Crystal; Space group; Functional; Crystal density [g/cm3]; Average nearest-neighbor distance [Å]; a-axis length [Å]; b-axis length [Å]; Unit cell dimension c [Å]; Angle β between the conventional lattice vectors a and c [degrees]
Cs4AuIBrCl; P2/m; r2SCAN; 4.069; 3.601; 8.983; 5.181; 9.022; 109.3